Simulation summary

| Compound | System | Theory | Remark | Result |
|---|---|---|---|---|
| interstitial O in amorphous InGaZnO4 (cooled at 270 K/ps) | at a site where it rests at charge 0 as a peroxide ion, with O bonded to Zn at 2.00 Å, In at 2.09 Å, and O bonded to In at 2.12 Å, Zn at 2.27 Å, Zn at 2.32 Å | HSE06 hybrid DFT | a learned potential made the glass; not checked against measurements, and a related check on crystals missed; a single hole may be bound too weakly; one site in one model; includes a lasting rearrangement of the glass | U_eff 0.49 eV |
| an O vacancy near the interface of amorphous Al2O3 on amorphous SiO2 | 4.4 Å into the amorphous Al2O3 from interface 1, at a site bonded to 3 Al | HSE06 hybrid DFT | one site in one model; includes a wider rearrangement of the stack; this method missed its lab check | effective electron correlation energy, U_eff, of the defect in charge state 0 2.02 eV |
| O vacancy near the interface of a SiO2 layer on the polar faces of GaN | 0.7 Å from the Ga-face GaN (0001) interface (interface 1) into the amorphous SiO2, bonded to 2 Ga + 1 Si | HSE06 hybrid DFT | one site in one model; this method missed its lab check | effective electron correlation energy, U_eff, of the defect in charge state +1 -0.52 eV; effective electron correlation energy, U_eff, of the defect in charge state 0 1.86 eV |
| an O vacancy near the interface of amorphous Al2O3 on amorphous InGa3Zn2O8 | 4.9 Å into the amorphous InGa3Zn2O8 from interface 1, at a site bonded to 1 Ga + 1 In + 1 Zn | TASK | one site in one model; a lower structure may be missing; the same calculation in HSE06 missed its lab check | effective electron correlation energy, U_eff, of the defect in charge state +1 -0.12 eV |
| interstitial H near the interface of HfO2/SiO2 on Si0.75Ge0.25(001) strained to Si | 6.6 Å into the Si0.75Ge0.25 from interface 4, the lower (001) face of Si0.75Ge0.25 against SiO2, bonded to 2 Si at charge +1, bonded to 1 Si at charge -1 | r2SCAN meta-GGA | one site in one model; the same calculation in HSE06 missed its lab check | effective electron correlation energy, U_eff, of the defect in charge state 0 -0.13 eV |
| self-trapped holes (a peroxide at charge +2) in amorphous In-Ga oxide (In:Ga = 1:1) | on atoms within a few Å of an O site at the top of the valence band, originally bonded to Ga at 1.85 Å, In at 2.06 Å, In at 2.16 Å | HSE06 hybrid DFT | a learned potential made the glass; not checked against measurements, and a related check on crystals missed; a single hole may be bound too weakly; one site in one model | U_eff -0.70 eV |
| interstitial O in amorphous In-Ga-Zn oxide (In:Ga:Zn = 3:2:1) | at a site where it rests at charge 0 as a peroxide ion, with O bonded to Zn at 2.10 Å, In at 2.13 Å, In at 2.37 Å, and O bonded to Ga at 2.08 Å, In at 2.27 Å, In at 2.58 Å | HSE06 hybrid DFT | a learned potential made the glass; not checked against measurements, and a related check on crystals missed; a single hole may be bound too weakly; one site in one model | U_eff -1.11 eV |
| V_O near the a-Al2O3/a-InGaZnO4 interface | d = 5.1 Å from interface 2 into a-Al2O3, local coordination 3 × Al | HISS | one site in one model; includes a wider rearrangement of the stack; not converged with the cell's size; a lower structure may be missing; the same calculation in HSE06 missed its lab check | effective electron correlation energy, U_eff, of the defect in charge state +1 -1.73 eV |
| interstitial C near SiO2 on the (0001) and (000-1) faces of 4H-SiC | 2.4 Å into the 4H-SiC from interface 2, the C face, (000-1), of 4H-SiC against SiO2, bonded to 2 C at charge +2, bonded to 2 C + 2 Si at charge -2 | HISS | one site in one model; the same calculation in HSE06 missed its lab check | effective electron correlation energy, U_eff, of the defect in charge state +1 0.32 eV; effective electron correlation energy, U_eff, of the defect in charge state 0 1.54 eV; effective electron correlation energy, U_eff, of the defect in charge state -1 0.51 eV |
| a-In-Zn-O (In:Zn = 1:3) containing an O_i defect | at a site where it rests at charge 0 as a peroxide ion, with O bonded to Zn at 1.94 Å, Zn at 2.09 Å, In at 2.42 Å, and O bonded to Zn at 2.01 Å, In at 2.16 Å, Zn at 2.50 Å | DD-PBE0 | a learned potential made the glass; not checked against measurements, and a related check on crystals missed; a single hole may be bound too weakly; one site in one model | U_eff -0.49 eV |
| interstitial O near the interface of amorphous HfO2 on amorphous In3GaZn2O8 | 1.0 Å into the amorphous HfO2 from interface 1, bonded to 1 In + 2 O at charge +2, bonded to 1 Hf + 1 In + 1 Zn at charge -2 | r2SCAN meta-GGA | one site in one model; the same calculation in HSE06 missed its lab check | effective electron correlation energy, U_eff, of the defect in charge state 0 0.61 eV; effective electron correlation energy, U_eff, of the defect in charge state -1 -0.35 eV |
| an O vacancy near the interface of amorphous SiO2 on amorphous InGaZnO4 | 3.0 Å into the amorphous SiO2 from interface 2, at a site bonded to 2 Si | r2SCAN meta-GGA | one site in one model; not converged with the cell's size; the same calculation in HSE06 missed its lab check | effective electron correlation energy, U_eff, of the defect in charge state +1 -3.01 eV |
| Si vacancy (V_Si) near the interface of a coherent Si0.5Ge0.5 film on Si(001) | Si side of interface 1, 3.4 Å in, site bound to 4 Si | r2SCAN meta-GGA | one site in one model; the defect moves or rebonds away from this site; the same calculation in HSE06 missed its lab check | effective electron correlation energy, U_eff, of the defect in charge state 0 0.34 eV; effective electron correlation energy, U_eff, of the defect in charge state -1 0.14 eV |
| N occupying the oxygen site in amorphous 1:4:1 In-Ga-Zn oxide | average over sites | DD-PBE0 | a learned potential made the glass; not checked against measurements, and a related check on crystals missed; a single hole may be bound too weakly | U_eff 0.06 eV |
| O interstitial defect in amorphous Ga2O3 | peroxo species when q = 0, r(O–Ga) = 1.95, 2.10 Å and, for the partner atom, r(O′–Ga) = 1.93, 2.01 Å | HSE06 hybrid DFT | a learned potential made the glass; not checked against measurements, and a related check on crystals missed; a single hole may be bound too weakly; one site in one model | U_eff 0.01 eV |
| an N vacancy near the interface of SiO2 on Si3N4 | 2.4 Å into the amorphous Si3N4 from interface 2, at a site bonded to 3 Si | HISS | one site in one model; the same calculation in HSE06 missed its lab check | effective electron correlation energy, U_eff, of the defect in charge state 0 0.34 eV |
| N_O defect in a-Ga-Zn-O (Ga/Zn = 1/1) | fourfold O site in the pristine host, with Ga at 1.83 Å and Zn at 1.97, 2.07 and 2.31 Å | HSE06 hybrid DFT | a learned potential made the glass; not checked against measurements, and a related check on crystals missed; a single hole may be bound too weakly; one site in one model | U_eff 0.25 eV |
| oxygen vacancy close to the interface between amorphous Al2O3 and (-201) β-Ga2O3 | d = 2.6 Å from interface 2 into a-Al2O3, local coordination 3 × Al | r2SCAN meta-GGA | one site in one model; includes a wider rearrangement of the stack; not converged with the cell's size; a lower structure may be missing; the same calculation in HSE06 missed its lab check | effective electron correlation energy, U_eff, of the defect in charge state +1 -0.63 eV |
| V_O near the a-HfO2/a-InGaZnO4 interface | 4.1 Å from interface 2 in a-InGaZnO4, coordinated by 1 Ga and 3 In | r2SCAN meta-GGA | one site in one model; the defect moves or rebonds away from this site; a nearby site is lower; a lower state of another sort isn't counted; a lower structure may be missing; the same calculation in HSE06 missed its lab check | effective electron correlation energy, U_eff, of the defect in charge state +1 -0.02 eV |
| H interstitial defect near the Al2O3–Al0.25Ga0.75N(0001) interface | 5.0 Å into the Al0.25Ga0.75N from interface 2, the N face, (000-1), of Al0.25Ga0.75N against Al2O3, bonded to 1 Ga + 1 N at charge +1, bonded to 1 Al + 2 Ga at charge -1 | r2SCAN meta-GGA | one site in one model; the same calculation in HSE06 missed its lab check | effective electron correlation energy, U_eff, of the defect in charge state 0 -1.53 eV |
| SiO2 layer on Si0.5Ge0.5(001) strained to match silicon in-plane | Si dangling bond (backed by two Si and one Ge, a model of the Pb1 centre) near the interface, 1.0 angstroms inside the Si0.5Ge0.5 from interface 1 | TASK | one site in one model; the same calculation in HSE06 failed its lab check on Si and SiC | effective electron correlation energy, U_eff, of the defect in charge state 0 1.01 eV |
| O vacancy near where Al2O3 meets the (0001) face of 4H-SiC | 3.4 Å inside the a-Al2O3 layer, measured from interface 1 with the Si-face (0001) of 4H-SiC, site bonded to 3 Al atoms | r2SCAN meta-GGA | one site in one model; includes a wider rearrangement of the stack; not converged with the cell's size; a lower structure may be missing; the same calculation in HSE06 missed its lab check | effective electron correlation energy, U_eff, of the defect in charge state +1 -1.72 eV |
| O vacancy near the interface of Hf0.5Zr0.5O2/SiO2 on the (001) surface of Si | 0.8 Å into the amorphous SiO2 from interface 3, the second interface of SiO2 with Hf0.5Zr0.5O2, at a site bonded to 1 Hf + 1 Si + 1 Zr | HSE06 hybrid DFT | one site in one model; the defect moves or rebonds away from this site; not converged with the cell's size; this method missed its lab check | effective electron correlation energy, U_eff, of the defect in charge state +1 -1.17 eV |
| interstitial O in amorphous Ga-Zn oxide (Ga:Zn = 1:5) | at a site where it rests at charge 0 as a peroxide ion, with O bonded to Zn at 1.94 Å, Zn at 2.00 Å, and O bonded to Zn at 1.96 Å, Zn at 1.97 Å | HSE06 (relaxed in HSE06) | a learned potential made the glass; not checked against measurements, and a related check on crystals missed; one site in one model | U_eff -0.55 eV |
| N occupying the oxygen site in amorphous 2:1:1 In-Ga-Zn oxide | parent site O, CN = 3: Ga (1.87 Å), In (2.05 Å), In (2.14 Å) | HSE06 hybrid DFT | a learned potential made the glass; not checked against measurements, and a related check on crystals missed; a single hole may be bound too weakly; one site in one model | U_eff 0.94 eV |
| SiO2 on Si(001) under 1.5% biaxial compression | Si dangling bond (backed by three Si, a centre of the Pb family) near the interface, d_int = 0.9 Å (in Si, from interface #1) | HSE06 hybrid DFT | one site in one model; this method failed its lab check | effective electron correlation energy, U_eff, of the defect in charge state 0 0.80 eV |
| self-trapped-hole peroxide state (q = +2) in a-In-Ga-Zn-O with In:Ga:Zn = 1:3:6 | localized within a few Å of a VBM O site, initially with d(O–Ga) = 1.87 Å and d(O–Zn) = 1.94, 1.95, 2.24 Å | HSE06 (relaxed in HSE06) | a learned potential made the glass; not checked against measurements, and a related check on crystals missed; one site in one model | U_eff -0.68 eV |
| N occupying the oxygen site in amorphous 4:1:1 In-Ga-Zn oxide | O site originally coordinated by four In atoms at 2.05, 2.18, 2.26 and 2.46 Å | HSE06 (relaxed in HSE06) | a learned potential made the glass; not checked against measurements, and a related check on crystals missed; one site in one model | U_eff 0.32 eV |
| V_Si near the Si3N4/Si(001) interface | Si side of interface 2, 3.8 Å in, site bound to 4 Si | r2SCAN meta-GGA | one site in one model; includes a wider rearrangement of the stack; not converged with the cell's size; the same calculation in HSE06 missed its lab check | effective electron correlation energy, U_eff, of the defect in charge state 0 0.67 eV |
| N_O defect in a-In-Zn-O (In/Zn = 2/1) | In–O bond distances of 2.09, 2.09 and 2.12 Å at this oxygen site before the defect is introduced | HSE06 hybrid DFT | a learned potential made the glass; not checked against measurements, and a related check on crystals missed; a single hole may be bound too weakly; one site in one model; includes a lasting rearrangement of the glass | U_eff -0.24 eV |
| self-trapped holes (a peroxide at charge +2) in amorphous Ga-Zn oxide (Ga:Zn = 2:1) | on atoms within a few Å of an O site at the top of the valence band, originally bonded to Ga at 1.86 Å, Zn at 1.88 Å, Zn at 2.00 Å | HSE06 hybrid DFT | a learned potential made the glass; not checked against measurements, and a related check on crystals missed; a single hole may be bound too weakly; one site in one model; includes a lasting rearrangement of the glass; a lower form of another sort isn't counted | U_eff -0.18 eV |
| vacant O site near the interface of (001)-oriented monoclinic HfO2 on amorphous SiO2 | site bonded to 2 Hf atoms, 0.7 Å on the monoclinic HfO2 side of interface 1 | r2SCAN meta-GGA | one site in one model; the same calculation in HSE06 missed its lab check | effective electron correlation energy, U_eff, of the defect in charge state +1 0.66 eV |